First-principles data

formula, space group, case, functional, remark, result
Hf2ZrNbS8, P-3m1, -2% biaxial strain in the (0001) plane, PBE+D3(BJ), -, strain perpendicular to the (0001) plane 0.634 %
cubic BiFeSrBaO6, F-43m, at 6 GPa, HSE06, not the ground state, total magnetic moment per atom 0.3 μ_B/atom
tetragonal GeSi5N8, I-4, +2% biaxial strain in the (110) plane, r²SCAN, -, average in-plane stress (tensile positive) 10.78 GPa
orthorhombic GaCuPCl, I212121, -0.5% biaxial strain in the (001) plane, PBE, -, hole effective mass m_h* harmonically averaged over directions 0.736 mₑ; strain energy 0.301 meV atom⁻¹; average in-plane stress (tensile positive) -0.316 GPa